Calculated properties

- Ba2Sc2Sb2As (I4/mmm): r2SCAN+rVV10 ⟨ε2^inter⟩ (800–2500 nm) 8.0
- CaInSb (Cmcm): r2SCAN+rVV10 R(450 nm) 51 %, R(550 nm) 46 %, R(633 nm) 41 %, R(650 nm) 41 %
- Zr3Ni2Ge4 (C2/m): r2SCAN meta-GGA ⟨ε2^inter⟩ (800–2500 nm) 33
- Hf6RuIn2 (P-62m): r2SCAN meta-GGA imaginary dielectric function ε2 (interband only) at 0.5 eV 58, imaginary dielectric function ε2 (interband only) at 0.75 eV 41, imaginary dielectric function ε2 (interband only) at 1 eV 29, imaginary dielectric function ε2 (interband only) at 1.25 eV 24, imaginary dielectric function ε2 (interband only) at 1.5 eV 19, imaginary dielectric function ε2 (interband only) at 2 eV 16
- Y2RuZn3 (R-3m): r2SCAN meta-GGA shear elastic modulus 48.6 GPa, E-modulus 126 GPa, negative ratio of transverse to axial strain 0.29, density 7.25 g/cm3, K 101 GPa, universal anisotropy factor AU 0.65
- Sr3V5O12 (I4_1/acd): r2SCAN+U electron effective mass mn* (density of states) 9.1 m_0, effective density of states in the conduction band at room temperature 6.9e+20 per cm³, energy separation to the next conduction band of the same spin 0.00 eV, energy separation to the opposite-spin conduction band minimum 1.03 eV, hole effective mass mp* 10 m_0, hole density-of-states effective mass 8.1 m_0
- MgGaAs (C2): r2SCAN meta-GGA calculated dE_g^dir/d ln V -5.39 eV, K 54.6 GPa
- ScNbCr4 (F-43m): r2SCAN meta-GGA imaginary dielectric function ε2 (interband only) at 0.5 eV 62, imaginary dielectric function ε2 (interband only) at 0.75 eV 54, imaginary dielectric function ε2 (interband only) at 1 eV 52, imaginary dielectric function ε2 (interband only) at 1.25 eV 48, imaginary dielectric function ε2 (interband only) at 1.5 eV 38, imaginary dielectric function ε2 (interband only) at 2 eV 33
- Mg3Ru2 (P4132): r2SCAN meta-GGA C_abs/V of a small sphere in water (400–700 nm) 11 μm²/μm³, C_abs/V of a small sphere in water (700–1350 nm) 3.9 μm²/μm³
- Ga5Sn (Immm): r2SCAN meta-GGA Ga 4s orbital occupancy per atom 1.2, mean energy of the filled gallium 4s states measured from the Fermi level -5.69 eV, Ga 4p orbital occupancy per atom 1.9, mean energy of the filled gallium 4p states measured from the Fermi level -3.93 eV, Sn 5s orbital occupancy per atom 1.4, mean energy of the filled tin 5s states measured from the Fermi level -6.61 eV
- Ni3Mn2Nb(PO4)6 (P1): r2SCAN+U 300 K effective density of valence-band states NV 1.4e+20 per cm³, energy separation to the next valence band of the same spin 0.04 eV, magnitude of the VBM offset between spin channels 0.10 eV
- Rb2CaNp3O12 (C2/m): r2SCAN meta-GGA magnetization M 0.1 μ_B/atom